Computed values

Formula; Space group; System; Method; Remark; Result
barium zirconium titanium oxide Ba3ZrTi2O9; Pmm2, no. 25; at 1.5 GPa; r2SCAN; -; volume per atom 14 Å³/atom
HfGeTi2O8; P2, no. 3; -1.2% biaxial strain in the (001) plane; PBEsol; -; "strain energy 3.297 meV per atom; average in-plane normal stress (+ tensile, − compressive) -3.570 GPa"
W2S3Se; -; atomically thin sheet, +0.75% biaxial strain in its plane; PBEsol; -; calculated lowest direct bandgap 1.759 eV
yttrium indium gallium oxide YIn2GaO6; R3, no. 146; -; vdW-DF-cx; -; calculated bandgap energy 1.9 eV
Cd3Se2Te; P3m1, no. 156; +3% biaxial strain in the (0001) plane; bond-order (force field); -; lowest zone-center optical phonon frequency (negative if imaginary) 47.40 1/cm
Hg2AsBr; R3m, no. 160; on the lattice of Hg2AsI; PBE+D3(BJ); -; "average distance from each atom to its closest neighbor 2.682 angstrom; mean Br-site bond distance (CN = 4) 3.101 angstrom"
Ni4GeSi; P-6m2; -; r2SCAN; -; mean density of states in a window of roughly ±0.2 eV centred on E_F 0.578 states/eV per atom
CsCl-type TaRu; -; -; PBE; without LO-TO splitting; ω_max(Γ) 131 1/cm